First-principles data

YFe(AsO4)2 (space group I-4m2, #119) was studied in r²SCAN+U, where its largest sphere-integrated spin magnetisation equals 4.17 μB.

Ba3Bi2O (space group Cmcm, #63) was studied in r²SCAN+rVV10, where its DOS(EF) (with SOC) equals 0.22 per eV per atom.